Calculated properties

(Cd, Te) co-doped AlAs–20% InAs (10^19.15 cm⁻³ Cd, 10^18.7 cm⁻³ Te) grown at 900 °C and anion share 0.73 was studied in HSE (33% exact exchange) defect energies in mass action, where its log10 of the holes per cm³ equals 17.52, its log10 of the solubility per cm³ equals 19.24 and its supersaturation equals -0.0426 eV.